First-principles data

[DFT-r2SCAN] 1T-palladium ditelluride: average DOS within approximately ±0.2 eV of the Fermi level = 0.459 states/eV per atom, average band velocity magnitude at E_F = 6.506 10⁵ m/s
[optB86b-vdW] InB₄PSb₃As [P1] (remark: doubtful: it includes the strain energy of another functional's geometry): heat of formation = 0.29 eV atom⁻¹